Simulation summary

r2SCAN+rVV10 run on ClF3 adsorbed on the clean La2O3(0001) surface of the hexagonal phase, molecular adsorption, coverage 0.83 nm⁻² (remark: at best metastable, as a reacted form is lower in r2SCAN+rVV10) finished: shortest adsorbate–surface F–La distance = 2.52 angstrom, shortest adsorbate–surface Cl–O distance = 1.86 angstrom, largest change in Cl-F bond length on adsorption = 0.172 angstrom